Simulation summary

F occupying the oxygen site in a-InGaZnO$_{4}$ cooled from the melt at 3 K/ps, O position, pre-defect bond distances (Å): 1.96 (Zn), 2.02 (Ga), 2.19 (In), 2.26 (In)
functional: DD-PBE0
remark: a learned potential made the glass; not checked against measurements; one site in one model; one of its charges may have a lower form
charge-state transition level (−/+) under the CBM: -0.27 eV